First-principles data

ordered Cs₀.₅Na₀.₅H (space group R3m) by HSE06 -> enthalpy of formation -0.09 eV/atom
Al3BN2P2 (space group P-4m2) by OFR2 -> enthalpy of formation -0.84 eV/atom
NbWSe₂Te₂ (space group P3m1) by SCAN+rVV10 -> enthalpy of formation -0.45 eV/atom
LaNiRuSi₂ (space group I4̄m2) by r2SCAN -> enthalpy of formation -0.83 eV/atom
W4GeSi7 (space group Pmm2) by PBEsol -> enthalpy of formation -0.39 eV/atom
Ta₃Pt (space group Pm3̄n) by HSE06 -> enthalpy of formation -0.51 eV/atom
KNa₂H₂F (space group Amm2) by PBEsol -> enthalpy of formation -1.00 eV/atom
wulfenite (PbMoO₄) (space group I4₁/a) by r2SCAN+rVV10 -> enthalpy of formation -2.00 eV/atom [experimental value: formation enthalpy = -1051.9 kJ/mol (wulfenite, 298.15 K)]
Li4RaSb2 (space group R-3m) by HSE06 -> enthalpy of formation -0.86 eV/atom
Y₂ScGaN₄ (space group Pmmm) by PET-MAD-S 1.6 (machine-learned potential) -> enthalpy of formation -1.44 eV/atom
Cu₂InGaSe₄ (space group I4̄) by r2SCAN -> enthalpy of formation -0.56 eV/atom
AgCuS (space group P6₃/mmc) by vdW-DF2 -> enthalpy of formation -0.13 eV/atom
Mg7Ga (space group Fm-3m) by PBEsol+D3 -> enthalpy of formation -0.04 eV/atom
PbSi₃CGe₃ (space group Pmm2) by HSE06 -> enthalpy of formation 0.31 eV/atom
Ca3MgO (space group Pm-3m) by SevenNet-l3i5 (machine-learned potential) -> enthalpy of formation -1.16 eV/atom
VAu₂ (space group I4/mmm) by HSE06 (remark: not the ground state) -> enthalpy of formation -0.28 eV/atom
LiCuInAlS4 (space group I-4) by PET-OMAD-S+D3(BJ) (machine-learned potential) -> enthalpy of formation -0.95 eV/atom
BaPtTlSn2 (space group Imm2) by LDA (remark: doubtful: it includes the strain energy of another functional's geometry) -> enthalpy of formation -0.62 eV/atom
CdHg2S2Se (space group Cmc21) by LDA (remark: doubtful: it includes the strain energy of another functional's geometry) -> enthalpy of formation -0.33 eV/atom
BeHgMg₂Se₄ (space group R3m) by MACE-MPA-0 (machine-learned potential) -> enthalpy of formation -0.79 eV/atom
Zn₃In₂O₆ (space group R3m) by PBEsol+D3 -> enthalpy of formation -1.65 eV/atom
Pb₃Hg₅S₆Se₂ (space group P3m1) by HSE06 (remark: doubtful: it includes the strain energy of another functional's geometry) -> enthalpy of formation -0.27 eV/atom
Y₂B₂O₄SeS (space group Cm) by LDA (remark: doubtful: it includes the strain energy of another functional's geometry) -> enthalpy of formation -2.74 eV/atom
V₂Ir₃Ga (space group P4/mmm) by LAK -> enthalpy of formation -0.59 eV/atom